Simulation summary

r2SCAN predicts that Mg solute at a Σ27 [1-10](115) symmetric tilt GB in FCC Cu (substituting for Cu 2.0 Å from the boundary plane, one solute atom per 1.00 nm²) (remark: this method missed its lab check) has a solute binding energy relative to a substitutional site in bulk Cu, negative if bound of -0.13 eV.